MoO3 (Cmcm)
functional: rVV10
enthalpy of formation: -2.07 eV atom⁻¹
observed: MoO3 (orthorhombic, Pnma): formation enthalpy = -745.17 kJ/mol (298.15 K, combustion calorimetry)

hexagonal WHfN$_2$ (P$\bar{6}$m2)
functional: DFT (r2SCAN)
enthalpy of formation: -0.91 eV atom⁻¹

tetragonal Al$_8$Co$_4$Hf (I4/mmm)
functional: MACE-MPA-0 (machine-learned potential)
enthalpy of formation: -0.49 eV atom⁻¹

Sr2HfTiO6 (Pmm2)
functional: DFT (PBEsol)
enthalpy of formation: -3.36 eV atom⁻¹

hexagonal Pd$_3$Mg$_2$O$_8$ (P6$_3$mc)
functional: DFT (PBEsol)
enthalpy of formation: -1.17 eV atom⁻¹

Ge3Si3N8 (R3)
functional: RPBE
remark: doubtful: it includes the strain energy of another functional's geometry
enthalpy of formation: -0.30 eV atom⁻¹

tetragonal PbBi$_2$Y (P4/mmm)
functional: PET-OMat-S (machine-learned potential)
enthalpy of formation: -0.34 eV atom⁻¹

InAu7O4 (C2/m)
functional: DFT (PBEsol)
enthalpy of formation: 0.00 eV atom⁻¹

perovskite cesium cadmium fluoride
functional: PET-MAD-S 1.6 (machine-learned potential)
enthalpy of formation: -2.75 eV atom⁻¹

Pb4SSeTe2 (C2/m)
functional: DFT (PBE)
enthalpy of formation: -0.47 eV atom⁻¹

trigonal ZrVS$_2$Se$_2$ (P3m1)
functional: DFT (LDA)
remark: doubtful: it includes the strain energy of another functional's geometry
enthalpy of formation: -1.13 eV atom⁻¹

2H-WSSe
functional: DFT (r2SCAN)
remark: doubtful: it includes the strain energy of another functional's geometry
enthalpy of formation: -0.76 eV atom⁻¹